copper (Cu) (#225), interstitial N paired with Ru substituting for Cu, 108-atom host supercell / PBEsol on rescaled r2SCAN geometries (remark: not checked against measurements) / binding energy Eb in the most energetically favorable arrangement identified (positive values indicate attraction) 0.640 eV